{"formula": "a-InGaZnO4", "case": "In atom (bonded to 5 O and 1 H; to 6 O without the defect; 2.14 Å from the defect) at an O vacancy holding two H (charge +2; as one H on metal and a hydroxyl; the missing O was bonded to 2 In and 1 Ga; nearest metals Ga at 1.8 Å, In at 2.1 Å, In at 3.0 Å, Ga at 3.7 Å and Ga at 3.7 Å)", "xc": "HSE06 on r2SCAN geometries", "remark": "such values missed their lab check, which had only other elements; a learned potential made the glass", "quadrupole coupling C_Q of ¹¹⁵In [MHz]": -325}